{"compound": "rhombohedral indium(II) selenide", "system": "substitutional C on the Se site, 3a site, CN = 3 (In), d_avg = 2.65 Å", "method": "DD-RSH-CAM", "distance from the C atom to its nearest neighbour, In (charge 0) [Å]": 2.17, "displacement of the C atom from the lattice site (charge 0) [Å]": 0.66, "distance from the C atom to its nearest neighbour, In (charge -1) [Å]": 2.16, "displacement of the C atom from the lattice site (charge -1) [Å]": 0.59}